* Cd3ZnSe4 (space group P-43m, #215): DFT (LDA) ΔE_mix vs. F-43m ZnSe and F-43m CdSe 8.002 meV per atom